Calculated properties

* Si-N bond breaking in silicon nitride (modeled by the cluster Si(NH2)(OH)2-NHSiH3) by an aqueous etchant of HF plus HCl, associative mechanism, 3 additional explicit waters, preformed etchant complex at 1 mol/L: ωB97M-V/SMD//B3LYP-D4 (remark: this method missed its lab check; no saddle was found, so a constrained structure stands in for it) electronic energy of the third transition state (Si–N bond breaking) with respect to the separated reactants -127.3 kJ/mol